DFT results

Calculations on Cs2AuAs (space group Cmcm) with evGW0@r2SCAN yield a calculated band gap of 1.7 eV.
With r2SCAN+rVV10, we obtain for YCr2SiP (space group I4mm) (remark: not the ground state) a net magnetic moment μ of 0.9 μB/atom.
With HSE06, we obtain for ScNiCuAl (space group F-43m) a mean density of states in a window of roughly ±0.2 eV centred on E_F of 0.451 states/eV per atom, a Fermi velocity averaged over the Fermi surface of 5.783 10⁵ m/s, a Hill shear modulus of 44.89 GPa, a modulus of elasticity (Hill average) of 120.0 GPa, an elastic tensor component C11 of 174.6 GPa and an elastic tensor component C12 of 95.78 GPa.
With PBEsol, we obtain for Ca6SnO8 (space group Fm-3m) (under an applied pressure of 4.5 GPa) a mean atomic volume of 14 Å3/atom.
Calculations on TiNbMoCo (space group F-43m) with r2SCAN yield a mean density of states in a window of roughly ±0.2 eV centred on E_F of 0.500 states/eV per atom, a spin polarization ratio near the Fermi energy of 18.66 % and a maximum local spin moment of 1.113 μB.
With WC, we obtain for Ti3W3Au2 (space group R32) a mean density of states in a window of roughly ±0.2 eV centred on E_F of 0.988 states/eV per atom.
Calculations on CeCuGe (space group P63/mmc) with PET-OMat-S (machine-learned potential) yield a ΔH_f of -0.6 eV per atom.
With PBEsol, we obtain for BaMg5P4 (space group P-3m1) a Debye temperature from elastic constants of 392.2 K.